With r2SCAN, we obtain for Ta3Nb2VN3 (tantalum niobium vanadium nitride) [Cm, no. 8] an average distance between Nb and its 3 nearest neighbours of 2.173 angstrom and an average distance between V and its 3 nearest neighbours of 2.068 angstrom.
Calculations on AlC3MoNbTa [Pm, no. 6] with r2SCAN yield an average distance between Nb and its 3 nearest neighbours of 2.188 angstrom and an average distance between Ta and its 3 nearest neighbours of 2.186 angstrom.
With r2SCAN+D3(BJ), we obtain for Nb2V2S5Te3 [Pm] an average distance between Nb and its 3 nearest neighbours of 2.438 angstrom.
Calculations on HfNbTa6C4 (hafnium niobium tantalum carbide) [Cm, no. 8] with r2SCAN yield an average distance between Nb and its 3 nearest neighbours of 2.186 angstrom and an average distance between Hf and its 3 nearest neighbours of 2.252 angstrom.